Compound & Space group & Theory & Maximum zone-centre phonon frequency ω_max of the modelled cell [cm-1] & ΔH_mix relative to AgBr (F-43m) and AgCl (F-43m) [meV/atom] \\
\hline
ordered AgBr0.5Cl0.5 & P-4m2, #115 & DFT (r2SCAN) & 189.1 & 1.076 \\